C10H10Na2O8S2 (P21/c), H vacancy, site 4e at 0.32 0.24 0.87; r2SCAN+rVV10 with HSE06 band edges; number of unpaired electrons in the 0 charge state: 1; number of unpaired electrons in the -1 charge state: 0.00
rutile MgF2 (P42/mnm); r2SCAN with HSE06 band edges (remark: only lower bounds); p-type pinning level above the valence band edge: -0.34 eV; n-type doping limit below the CBM: -0.10 eV
Ag5(PO4)Se (P4/nmm), interstitial H; DD-RSH-CAM; charge-state transition level (0/+1) referenced to the VBM: 1.83 eV; charge-state transition level (0/+1) under the CBM: 0.02 eV
NiW<sub>x</sub>Mo<sub>1−x</sub>O<sub>4</sub> (x = 0.75) (P2/c, monoclinic), randomly mixed alloy; r2SCAN+U; ΔE<sub>f</sub>: -1.89 eV/atom
orthorhombic yttrium orthoferrite, (0 0 1) slab, outermost layer 2 O, subsurface O, from the bulk band edges; HSE06; ionization energy: 6.51 eV
KAu(IO<sub>3</sub>)<sub>4</sub> (C2, monoclinic), H<sub>i</sub>; DD-RSH-CAM (remark: further charges may be stable); charge-state transition level (0/+1) referenced to the VBM: 3.24 eV; charge-state transition level (0/+1) under the CBM: 1.82 eV
Zr<sub>4</sub>CO (P2/m, monoclinic), (0 0 1) slab, outermost layer a half-occupied layer of O, subsurface Zr; r²SCAN; E<sub>surf</sub>: 1.53 J m-2
LaZnPO (P4/nmm), P on O's site; r2SCAN with HSE06 band edges; E<sub>ZPL</sub> (electron capture, initial charge 0): 0.75 eV; relaxation energy for electron capture in charge state 0: 0.47 eV; average phonon energy for electron capture in charge state 0: 41 meV; HR factor S, lower limit (e⁻ capture, charge state 0): 11.6; classical electron capture barrier for charge state 0: 0.04 eV